AuPb3Pd12 (#123)
functional: PET-OMat-S (machine-learned potential)
Voigt–Reuss–Hill shear modulus: 37.42 GPa
Young's modulus (Voigt–Reuss–Hill average): 102.5 GPa
elastic stiffness c11: 163.4 GPa
elastic stiffness c12: 114.6 GPa
elastic stiffness c13: 115.9 GPa
elastic stiffness c33: 159.6 GPa

CrNi6Bi (P4/mmm)
functional: PBEsol+SOC
magnetization M: 0.31 Bohr magnetons per atom

Fe8MnNiPd2 (#25), +2.4% uniaxial strain along [001], other dimensions held
functional: PBEsol
remark: doubtful
nearest-neighbor distance averaged over all atoms: 2.505 Å
minimum first-shell distance around Pd: 2.541 Å
maximum first-shell bond length around palladium: 2.647 Å

CHf4N3 (#15), +3% shear strain between [010] and [100]
functional: LAK
DOS within ~0.4 eV of E_F: 0.250 states/eV per atom

PtS2 (platinum disulfide) (#166), at 2 GPa
functional: evGW0@PBEsol
theoretical direct band gap: 2.017 eV

Be2CdMgSe4 (#156)
functional: HSE06
ρ_calc: 4.434 g/cm³
nearest-neighbor distance averaged over all atoms: 2.355 Å
a-axis lattice constant: 3.915 Å
cell parameter along the c axis: 13.28 Å
average nearest-neighbor distance at the 4-coordinate Se site: 2.438 Å

Au2LiMn (#225), spins up-up-down-down
functional: WC
magnetization M: 0.00 Bohr magnetons per atom

KNa2Cl3 (P-3m1)
functional: PBEsol
elastic stiffness c33: 38.26 GPa
elastic stiffness c44: 17.32 GPa
Poisson's ratio (Voigt–Reuss–Hill average): 0.266
longitudinal wave speed c_L in a polycrystal: 4.338 km/s
polycrystalline shear wave velocity: 2.449 km/s
elastic Debye temperature θ_D: 279.0 K

C2HgN2Te2 (C2/m)
functional: TASK
harmonic average of the effective mass of holes over crystal directions: 0.935 m_0

CrN3NbZr (#107)
functional: PBEsol+DMFT
max. long-lived d moment (PM state): 2.300 μB
largest instantaneous d-electron local moment: 2.778 μB

Mg2O7Ta2 (#12), -1.5% uniaxial strain along [100], other dimensions held
functional: PBEsol
theoretical direct band gap: 3.870 eV

α-silver gallium oxide, -0.8% uniaxial strain along [0001]
functional: HSE06
CBM effective mass: 0.36 m_0

BeMn3Te4 (P-4m2)
functional: HSE06
remark: not the ground state
magnetization M: 1.87 Bohr magnetons per atom

Fe2GeRh3 (#164)
functional: LDA
formation enthalpy: -0.16 eV per atom

Co2GaHf2Pt2Zn (#115), at 3 GPa
functional: PBEsol
DOS within ~0.2 eV of E_F: 0.650 states/eV per atom
spin polarisation near the Fermi level: -20.87 %
maximum local spin moment: 0.929 μB

GaKS4Sn (#82)
functional: r2SCAN
harmonic average of the effective mass of holes over crystal directions: 1.260 m_0
Voigt–Reuss–Hill shear modulus: 11.11 GPa
Young's modulus (Voigt–Reuss–Hill average): 28.40 GPa
elastic stiffness c11: 47.22 GPa
elastic stiffness c12: 12.56 GPa

CdIn4MgSe8 (#160)
functional: LDA
theoretical band gap E_g: 0.00 eV

Al3In4P6Sb (#160)
functional: PBEsol
formation enthalpy: -0.27 eV per atom

Al5AsN3P (#21)
functional: HSE06
total energy with respect to the Imm2-ordered phase: -0.474 meV per atom

Re2STe7V2 (#156)
functional: r2SCAN+rVV10
a-axis lattice constant: 3.581 Å
cell parameter along the c axis: 26.80 Å
ρ_calc: 7.809 g/cm³
nearest-neighbor distance averaged over all atoms: 2.652 Å

Mo5Ta3 (#44), +2% biaxial strain in the (100) plane
functional: PET-OMat-S (machine-learned potential)
volume per atom: 17.0 Å^3/atom

AuCo3N (#115)
functional: SevenNet-0 (machine-learned potential)
remark: not the ground state
bulk modulus B: 142 GPa

SrMg2Pd (Cmcm), on the lattice of SrMg2Cu
functional: LDA
remark: doubtful: the k-mesh, or the interpolation on it, may be too coarse
DOS within ~0.2 eV of E_F: 0.626 states/eV per atom

SbSeBr (P63mc)
functional: HSE06+D3
theoretical band gap E_g: 1.46 eV
experimental value: SbSeBr (Pnma): band gap 1.92 eV (single crystal, photoconductivity spectrum)

CdK2SiTe4 (#42), +2.25% biaxial strain in the (010) plane, other dimensions held
functional: HSE06
nearest-neighbor distance averaged over all atoms: 2.873 Å
minimum first-shell distance around K: 3.589 Å
maximum first-shell bond length around potassium: 4.390 Å

Hf4MnRh3 (#123), +0.8% uniaxial strain along [110]
functional: r2SCAN-L
DOS within ~0.2 eV of E_F: 0.601 states/eV per atom

AsBa2Cu2F2Sb (#99)
functional: optB88-vdW
remark: doubtful: it includes the strain energy of another functional's geometry
formation enthalpy: -1.89 eV per atom

CuGaS6Ti2 (#146)
functional: MACE-MPA-0 (machine-learned potential)
lowest zone-centre optic mode frequency (negative when imaginary): 47.63 1/cm

Cr5Mo6Nb (#71)
functional: r2SCAN
volume per atom: 14.1 Å^3/atom

ReOF4 (rhenium oxytetrafluoride) (#15)
functional: HSE06
theoretical band gap E_g: 3.03 eV

TiMn2Fe5 (I4/mmm), -3% biaxial strain in the (001) plane
functional: PBEsol
remark: doubtful: it relaxed to a cell whose proportions differ from the given one's by over 8%
magnetization M: 0.57 Bohr magnetons per atom

NbO10Ta3 (#1), -1.5% uniaxial strain along [100]
functional: r2SCAN
strain energy: 1.574 meV per atom
applied uniaxial stress (σ > 0 for tension): -2.541 GPa